Crystal	Symmetry	System	Method	Electron affinity [eV]
(100) ZnInVF6 surface	C2	outermost layer a half-occupied layer of F, subsurface a half-occupied layer of F and F, from the bulk band edges	HSE06	3.58